Calculated properties

Formula; Theory; Ec(Si₀.₆₈₇₅Ge₀.₃₁₂₅) - Ec(Ge) [eV]; Ev(Ge) - Ev(Si₀.₆₈₇₅Ge₀.₃₁₂₅) [eV]; Computed Eg(Ge) [eV]; Computed Eg(Si₀.₆₈₇₅Ge₀.₃₁₂₅) [eV]
Ge/Ge₀.₃₁₂₅Si₀.₆₈₇₅ interface on a (001) Si₀.₇₅Ge₀.₂₅ substrate; HSE06 with spin–orbit coupling; -0.294; 0.720; 0.583; 1.01